Q: What does SevenNet-0 (machine-learned potential) give for tetragonal Pt3Ag2Cu2 (space group I4mm)?
A: The softest optical mode frequency at q = 0 (negative if unstable) is 47.96 cm-1.